DFT results

Q: What does DFT-HSE06 give for a near-interface Si dangling bond with three O back-bonds at SiO2/Si-strained Si0.75Ge0.25(110) (4.3 Å deep in a-SiO2, measured from interface 2) (remark: one site in one model; one charge is only metastable; this method missed its lab check)?
A: The (0/-1) charge transition level above the VBM of Si0.75Ge0.25 is 1.73 eV.